compound	symmetry	functional	remark	energy of formation [eV per atom]
MnCoCuAl	P4mm	GGA-PBEsol	not the ground state; doubtful: it includes the strain energy of another functional's geometry	-0.13
Bi2TaNbO8	No. 6	LDA	doubtful: it includes the strain energy of another functional's geometry	-2.45